r2SCAN ΔSCF on r2SCAN+rVV10 geometries run on α-cristobalite SiO₂(101) surface with 4.9 single silanol groups per nm², O atom (in C9H21O3Ti; bonded to C and Ti; one of 3 alike) of the adsorbed product of the step O-SiMe3* + Ti(OiPr)4 → O-Ti(OiPr)3* + SiMe3(OiPr) (earlier: SiMe3(NMe2) binds at O-H and loses NMe2 as HNMe2), adsorbed at a surface density of 0.61 × 10¹⁴ per cm² (remark: its lab check passed, but had no case like this; the product may have lower forms) finished: O 1s binding energy (referenced to the vacuum level of the adsorbate-free surface, calibrated to one measured line) = 537.10 eV, XPS chemical shift of O 1s from the substrate component = -0.87 eV, ΔBE_initial(O 1s) vs. substrate peak = 0.09 eV, O 1s core-level shift from the substrate line (final-state part only) = -0.96 eV
PBEsol ΔSCF on r2SCAN+rVV10 geometries run on clean monoclinic HfO₂(001) surface, surface O atom (bonded to Hf, and to Si of the adsorbate; 0.4 Å above the adsorbate-free surface's top heavy atom) beside reacted SiH(NMe2)3 (split into C4H13N2Si (on Hf and O) and C2H6N (on Hf)), adsorbed at a surface density of 0.95 × 10¹⁴ per cm² (remark: its lab check passed, but had no case like this; the surface is metastable, as it has a lower form; other products may be lower) finished: O 1s binding energy (referenced to the vacuum level of the adsorbate-free surface, calibrated to one measured line) = 536.34 eV, XPS chemical shift of O 1s from the substrate component = 0.16 eV
HSE06 ΔSCF on r2SCAN+rVV10 geometries run on hydroxylated w-ZnO(10-10), 3.0 OH_t + 3.0 OH_b + 3.0 H₂O per nm², surface O atom (bonded to 3 Zn, and to B of the adsorbate; 1.5 Å below the adsorbate-free surface's top heavy atom) beside the adsorbed product of the step O-H* + BCl3 → O-BCl2* + HCl, adsorbed at a surface density of 0.75 × 10¹⁴ per cm² (remark: its lab check passed, but had no case like this; the product may have lower forms) finished: O 1s binding energy (referenced to the vacuum level of the adsorbate-free surface, calibrated to one measured line) = 536.29 eV, XPS chemical shift of O 1s from the substrate component = 1.34 eV
PBEsol ΔSCF on r2SCAN+rVV10 geometries run on clean (0001) face of Al₂O₃ in the alpha phase, surface O atom (bonded to 3 Al, and to S of the adsorbate; 0.1 Å below the adsorbate-free surface's top heavy atom) beside reacted SF4 (split into F3S (on O) and F (on Al)), adsorbed at a surface density of 0.73 × 10¹⁴ per cm² (remark: its lab check passed, but had no case like this; other products may be lower) finished: O 1s binding energy (referenced to the vacuum level of the adsorbate-free surface, calibrated to one measured line) = 535.96 eV, XPS chemical shift of O 1s from the substrate component = 0.50 eV